Task: estimate the PBE+D3(BJ) result for a two-dimensional (2D) nanosheet of BiSbTe$_3$ [R3m] (thickness of 2 layers).
Answer: energy of cleavage 0.47 J m-2

Task: estimate the vdW-DF2 result for a neutral Mg-on-Cu antisite in MgCu2 [Fd-3m] (24-atom cell, Cu-rich) (remark: doubtful: it includes the strain energy of another functional's geometry).
Answer: E$_f$ 1.15 eV

Q: What does PBEsol give for neutral nickel on the cobalt site (NiCo) in CoNiAl [P3m1] (27-site supercell, all Δμ = 0 relative to the elemental phases)?
A: The E$_f$ is -0.25 eV.

Q: What does r²SCAN give for the neutral oxygen vacancy (VO) in Ba$_2$ZrTiO$_6$ [Fm$\bar{3}$m] (40-site supercell, all Δμ = 0 relative to the elemental phases)?
A: The E$_f$ is 6.38 eV.

Task: estimate the r²SCAN result for a substitutional zirconium impurity at the tungsten site (ZrW) in WMo$_2$ [P$\bar{3}$m1] (site fraction 1/9).
Answer: N(E) within ~0.4 eV of E$_F$ 0.493 states/eV per atom

Q: What does PBEsol give for the (110) surface of rock-salt InN [Fm-3m] (6.6 Å film)?
A: The average nearest-neighbor distance is 2.214 Å, the extent of the slab's atomic coordinates along the surface normal is 4.825 Å and the shortest interatomic distance d$_{min}$ is 2.184 Å.

Q: What does LDA give for CrPtTe$_2$ [P$\bar{3}$m1]?
A: The magnetization M is 0.74 μB/atom.

Task: estimate the PBEsol result for a neutral H interstitial in SnTi2O6 [C2] (36-atom cell, from the pure elements).
Answer: E$_f$ 0.44 eV

Q: What does PBE give for HfTaN$_2$ [P$\bar{6}$m2]?
A: The computed band-gap energy is 0.00 eV.

Task: estimate the SevenNet-0 (machine-learned potential) result for the neutral sodium vacancy (VNa) (site 3 of 4) in Na$_6$Cl$_5$Br [P2/m] (24-site supercell, all Δμ = 0 relative to the elemental phases).
Answer: E$_f$ 3.49 eV

Task: estimate the PBE result for a substitutional bismuth impurity at the tellurium site (BiTe) in Rb$_2$NiTe$_2$ [C2/m] (site fraction 1/14).
Answer: computed energy of the lowest unoccupied state relative to the highest occupied state 0.164 eV

Task: estimate the SevenNet-l3i5+D3(BJ) (machine-learned potential) result for Ga$_4$AlSb$_5$ [R3m].
Answer: average volume per atom 27.9 Å³/atom

Task: estimate the PBEsol result for neutral carbon on the silicon site (CSi) (site 6 of 7) in Si$_7$C [Cm] (32-atom supercell).
Answer: average outward movement of the atoms coordinating the defect site -0.041 Å and maximum atomic displacement in the host lattice 0.668 Å

Task: estimate the PBEsol result for a (010) slab of Ga$_5$P$_2$As$_2$Sb [Cm] (film thickness 4.0 Å).
Answer: electron affinity (EA) 3.72 eV

Task: estimate the PBE result for the (110) surface of Fe2CoNi [P4/mmm] (6.2 Å film) (remark: doubtful).
Answer: electron spin polarization in an energy window around E$_F$ -59.17 %

Q: What does B3LYP give for a substitutional germanium impurity at the aluminum site (GeAl) (site 2 of 2) in InAl$_2$P$_3$ [P3m1] (site fraction 1/8) (remark: doubtful)?
A: The total spin magnetic moment of the cell is 0.500 μ_B and the largest local magnetic moment (spin contribution) is 0.015 μ_B.